cyclo[C(CHC)CH(O)CCHCHCH](ads) + O(ads) → cyclo[C(CHC)CCHCHCCH(O)](ads) + OH(ads) on Ru(10-15) / optB88-vdW//rev-vdW-DF2 (remark: the same calculation in rev-vdW-DF2 missed its lab check) / E_act vs. separately adsorbed reactants: 1.79 eV
the reaction MoO2Br2* + Si* → MoO2Br* + SiBr* on Mo(110) precovered with 10.7 Si per nm², 1.12 nm² cell / r²SCAN+rVV10//rev-vdW-DF2 (remark: the same calculation in rev-vdW-DF2 missed its lab check on clean surfaces' barriers; an adsorbed state may be short-lived; the surface itself rearranges; only an estimate, as no saddle converged) / E_act vs. separately adsorbed reactants: 0.45 eV